Calculated properties

r2SCAN+rVV10 predicts that the etch step (*N)2(*NH)SiH + HF(g) + H2O(g) → (*N)2SiHF···*NH2 + H2O(g) (HF adding across the Si-N back bond (to *NH), with H2O as the proton's relay) on β-Si3N4(0001) at 6.0 Si-H/nm² plus 6.0 NH/nm² (1.50 nm² cell) has a Si–F distance of the newly created bond at the product geometry of 1.68 Å and a N–H distance of the newly created bond at the product geometry of 1.02 Å.